Calculated properties

- Ga2O3 with an amorphous structure, O atom (neighbours Ga at 1.81 Å (which has 5 O), Ga at 1.90 Å (6 O), Ga at 2.23 Å (5 O)), non-defective cell, melt-quench realization 3, spectrum broadened by 1 eV, photon energies calibrated using the experimental ZnO peak: r²SCAN with a full core hole (remark: such values missed their lab check; a learned potential made the glass) O K-edge XANES onset energy at σ = 0.25 Mb 532.25 eV, normalized first moment of the O K-edge XAS spectrum over 528–548 eV 538.83 eV, O K-edge XAS peak position (1st of 3 peaks) 533.9 eV, absorption peak position E_peak at the O K edge (peak 2 of 3) 537.4 eV, photon energy at the 3rd of 3 O K-edge absorption maxima 539.7 eV
- InGaZnO4 with an amorphous structure, O atom (bonded to 2 In, 1 Ga and 1 Zn; 3.87 Å from the defect) at an O vacancy holding one H (charge +1; as H on metal; the missing O was bonded to 1 In, 1 Ga and 1 Zn; nearest metals Ga at 1.8 Å, Zn at 2.1 Å, In at 2.4 Å, Zn at 3.0 Å and Ga at 3.5 Å): HSE06 on r²SCAN geometries (remark: such values missed their lab check; a learned potential made the glass; includes a lasting rearrangement of the glass) oxygen-17 quadrupolar coupling C_Q -2.42 MHz